Simulation summary

monoclinic Cd$_2$BeZnS$_3$Se (space group Pm, #6) by GGA-PBEsol → average volume per atom 21.1 Å^3/atom
rhombohedral Ta$_3$Mo$_3$Sb$_2$ (space group R32, #155) by r2SCAN+SOC → average volume per atom 17.3 Å^3/atom
Ba2CoGa (space group R3m), +1% uniaxial strain along [11-20] by LDA → average volume per atom 31.7 Å^3/atom
rhombohedral Ga$_3$Al$_2$As$_2$Sb$_3$ (space group R3m, #160) by optB88-vdW → average volume per atom 27.8 Å^3/atom
tetragonal ordered V$_2$Te$_{0.25}$Se$_{0.75}$ (space group I4mm, #107) by r2SCAN+D3(BJ) → average volume per atom 16.2 Å^3/atom
rhombohedral Na$_2$MnSnI$_6$ (space group R3, #146) by LDA → average volume per atom 34.0 Å^3/atom
trigonal SnGe$_2$O$_6$ (space group P$\bar{3}$1m, #162) by rigid-ion Morse (force field) → average volume per atom 10.3 Å^3/atom
tetragonal KLi$_2$VO$_4$ (space group I$\bar{4}$2m, #121) by GGA-PBEsol → average volume per atom 12.3 Å^3/atom